First-principles data

[rev-vdW-DF2] Ge3Si (space group R3m), +3% (0001) biaxial strain: E_strain = 18.99 meV per atom, average in-plane stress (σ_xx + σ_yy)/2 (tensile > 0) = 4.072 GPa